Simulation summary

When an ordered monolayer of the phosphonic acid C12H27O3P (R-PO(OH)2 → RPO3H* + H*, R = dodecyl, H* on a surface anion) on bare rutile TiO2(110) (coverage 3.49 molecules nm⁻², 2 per surface cell) is calculated with BEEF-vdW on rev-vdW-DF2 geometries (remark: this kind of calculation missed its lab check; sensitive to the slab's thickness; such changes were mostly too negative; protons moved, so the layer isn't quite the equation's product), the work function change upon coating (vacuum level shift, no band bending) is -1.41 eV.
We ran rev-vdW-DF2 on an ordered monolayer of the alkyne C14H26 (R-C≡CH → RCC* + ½ H2, R = dodecyl) on uncoated TiN(100) substrate (coverage 4.48 molecules nm⁻², 2 per surface cell) (remark: this kind of calculation missed its lab check; such changes were mostly too negative) and found that its work function shift relative to the uncoated surface is 0.65 eV.
When an ordered monolayer of the phosphonic acid C4H11O3P (R-PO(OH)2 → RPO3H* + ½ H2, R = butyl) on bare W(110) (4.04 molecules per nm², 2 per cell) is calculated with optB88-vdW on rev-vdW-DF2 geometries (remark: this kind of calculation missed its lab check; such changes were mostly too negative; noisy by about 0.05 eV), the work function shift relative to the uncoated surface is -2.93 eV.
We ran optB88-vdW on rev-vdW-DF2 geometries on an ordered monolayer of the carboxylic acid C9H18O2 (R-COOH → RCOO* + ½ H2, R = octyl) on bare Co(0001) surface (coverage 5.44 molecules nm⁻², 2 per surface cell) (remark: this kind of calculation missed its lab check; such changes were mostly too negative; noisy by about 0.05 eV) and found that its work function shift relative to the uncoated surface is -1.54 eV.
We ran r2SCAN+rVV10 on rev-vdW-DF2 geometries on an ordered monolayer of the carboxylic acid C19H38O2 (R-COOH → RCOO* + H*, R = octadecyl, H* on a surface anion) on (1̄11) face of bare monoclinic HfO₂ (coverage 4.58 molecules nm⁻², 2 per surface cell) (remark: this kind of calculation missed its lab check; such changes were mostly too negative) and found that its work function change upon coating (vacuum level shift, no band bending) is -1.51 eV.
When an ordered monolayer of the alcohol C12H26O (R-OH → RO* + ½ H2, R = dodecyl) on bare Cu(111) (4.55 molecules per nm², 1 per cell) is calculated with r2SCAN+rVV10 on rev-vdW-DF2 geometries (remark: this kind of calculation missed its lab check; such changes were mostly too negative), the work function shift relative to the uncoated surface is -1.66 eV.
When an ordered monolayer of the carboxylic acid C11H5F17O2 (R-COOH → RCOO* + H*, R = 1H,1H,2H,2H-perfluorodecyl, H* on a surface anion) on uncoated Cu₂O(111) substrate (coverage 3.23 molecules nm⁻², 1 per surface cell) is calculated with optB88-vdW on rev-vdW-DF2 geometries (remark: this kind of calculation missed its lab check; such changes were mostly too negative; a non-stoichiometric surface may be more stable; includes a rearrangement of the surface), the work function change upon coating (vacuum level shift, no band bending) is 0.54 eV.
When an ordered monolayer of the sulfonic acid C12H26O3S (R-SO3H → RSO3* + ½ H2, R = dodecyl) on bare Ru(0001) (3.17 molecules per nm², 1 per cell) is calculated with rev-vdW-DF2 (remark: this kind of calculation missed its lab check; such changes were mostly too negative), the work function shift relative to the uncoated surface is -2.48 eV.
When an ordered monolayer of the silanetriol C11H26O4Si (O-H* + R-Si(OH)3 → O-Si(OH)2R* + H2O, R = 11-hydroxyundecyl) on hydroxylated α-Al₂O₃(0001) surface with 15.3 bridging OH groups per nm² (coverage 5.11 molecules nm⁻², 1 per surface cell) is calculated with optB88-vdW on rev-vdW-DF2 geometries (remark: this kind of calculation missed its lab check; such changes were mostly too negative; the silanes aren't cross-linked), the work function change upon coating (vacuum level shift, no band bending) is 1.74 eV.
When an ordered monolayer of the thiol C10H5F17S (R-SH → RS* + H*, R = 1H,1H,2H,2H-perfluorodecyl, H* on a surface anion) on (001) face of bare monoclinic WO₃ (coverage 3.69 molecules nm⁻², 2 per surface cell) is calculated with optB88-vdW on rev-vdW-DF2 geometries (remark: this kind of calculation missed its lab check; such changes were mostly too negative; protons moved, so the layer isn't quite the equation's product), the work function change upon coating (vacuum level shift, no band bending) is -0.46 eV.
We ran BEEF-vdW on rev-vdW-DF2 geometries on an ordered monolayer of the alkene C12H7F17 (Si-H* + R-CH=CH2 → Si-CH2CH2R*, R = 1H,1H,2H,2H-perfluorodecyl) on H/Si(111) (1 ML, on-top sites) (coverage 3.13 molecules nm⁻², 2 per surface cell) (remark: this kind of calculation missed its lab check; such changes were mostly too negative) and found that its work function change upon coating (vacuum level shift, no band bending) is 0.68 eV.
We ran optB88-vdW on rev-vdW-DF2 geometries on an ordered monolayer of the thiol C6H6S (R-SH → RS* + ½ H2, R = phenyl) on bare Ag(111) surface (coverage 4.63 molecules nm⁻², 2 per surface cell) (remark: this kind of calculation missed its lab check; without the metal adatoms that real thiolates bind; such changes were mostly too negative; noisy by about 0.05 eV) and found that its work function shift relative to the uncoated surface is -0.76 eV.
We ran optB88-vdW on rev-vdW-DF2 geometries on an ordered monolayer of the thiol C6H5F9S (R-SH → RS* + ½ H2, R = 1H,1H,2H,2H-perfluorohexyl) on bare Mo(110) surface (coverage 2.38 molecules nm⁻², 1 per surface cell) (remark: this kind of calculation missed its lab check; such changes were mostly too negative; noisy by about 0.05 eV) and found that its work function shift relative to the uncoated surface is -0.76 eV.
We ran BEEF-vdW on rev-vdW-DF2 geometries on an ordered monolayer of the silanetriol C12H28O3Si (O-H* + R-Si(OH)3 → O-Si(OH)2R* + H2O, R = dodecyl) on 4H-SiC(0001), with one OH on each top Si atom (coverage 3.49 molecules nm⁻², 2 per surface cell) (remark: this kind of calculation missed its lab check; on the hexagonally stacked one of this polytype's two terraces; such changes were mostly too negative; the silanes aren't cross-linked) and found that its work function change upon coating (vacuum level shift, no band bending) is 0.98 eV.
We ran BEEF-vdW on rev-vdW-DF2 geometries on an ordered monolayer of the thiol C12H26S (R-SH → RS* + ½ H2, R = dodecyl) on bare Ir(111) surface (coverage 4.49 molecules nm⁻², 2 per surface cell) (remark: this kind of calculation missed its lab check; such changes were mostly too negative) and found that its work function shift relative to the uncoated surface is -1.95 eV.
We ran r2SCAN+rVV10 on rev-vdW-DF2 geometries on an ordered monolayer of the aminosilane C6H17NSi (O-H* + R-SiMe2(NMe2) → O-SiMe2R* + HNMe2, R = ethyl) on (0001)-oriented alpha-quartz SiO₂ substrate with 9.7 geminal surface hydroxyls per nm² (coverage 3.25 molecules nm⁻², 2 per surface cell) (remark: this kind of calculation missed its lab check; such changes were mostly too negative) and found that its work function change upon coating (vacuum level shift, no band bending) is -1.25 eV.
We ran BEEF-vdW on rev-vdW-DF2 geometries on an ordered monolayer of the phosphonic acid C10H6F17O3P (R-PO(OH)2 → RPO3H* + ½ H2, R = 1H,1H,2H,2H-perfluorodecyl) on bare Au(111) surface (coverage 3.43 molecules nm⁻², 1 per surface cell) (remark: this kind of calculation missed its lab check; such changes were mostly too negative; without the herringbone reconstruction) and found that its work function shift relative to the uncoated surface is 1.12 eV.
We ran BEEF-vdW on rev-vdW-DF2 geometries on an ordered monolayer of the thiol C12H10S (R-SH → RS* + H*, R = biphenyl-4-yl, H* on a surface anion) on (1̄11) face of bare monoclinic ZrO₂ (coverage 4.51 molecules nm⁻², 2 per surface cell) (remark: this kind of calculation missed its lab check; such changes were mostly too negative; protons moved, so the layer isn't quite the equation's product) and found that its work function change upon coating (vacuum level shift, no band bending) is -0.93 eV.